{"formula": "gas-phase electron-impact dissociative ionization e + HfOBr₂ → HfOBr⁺ + Br + 2e", "xc": "B2GP-PLYP-D3(BJ)//ωB97X-D3(BJ)", "remark": "not checked against measurements", "thermochemical threshold energy at 0 K [eV]": 11.91}
{"formula": "SiF₄ on the chlorinated monoclinic HfO₂(1̄11) slab, terminal Cl at 2.3 nm⁻² and bridging Cl at 6.9 nm⁻²", "case": "coverage 0.76 per nm², intact", "xc": "ωB97M-V//r²SCAN+rVV10", "remark": "not checked against measurements", "adsorption energy (negative if bound) [eV]": -0.29}
{"formula": "w-GaN", "case": "(0001) film at +2% biaxial strain", "xc": "G0W0@r²SCAN on r²SCAN+rVV10 geometries", "remark": "the same calculation in HSE06 missed its lab check", "theoretical band gap [eV]": 3.29}
{"formula": "low-density amorphous InGaZnO₄ (5.24 g/cm³)", "case": "Ga atom (bonded to 5 O at 1.85 to 2.05 Å), defect-free, quenched sample 1", "xc": "LAK on r²SCAN geometries", "remark": "such values missed their lab check; a learned potential made the glass; the sign means little, as η is near 1", "quadrupole coupling C_Q of ⁷¹Ga [MHz]": 8.4}